{"formula": "monoclinic TiW2NbC2 (titanium tungsten niobium carbide)", "sg": "Pm", "xc": "r²SCAN", "mean distance between the tungsten site and the 3 closest atoms [angstrom]": 2.111}
{"formula": "monoclinic TaWC (tantalum tungsten carbide)", "sg": "Cm", "xc": "r²SCAN", "mean distance between the tungsten site and the 3 closest atoms [angstrom]": 2.129}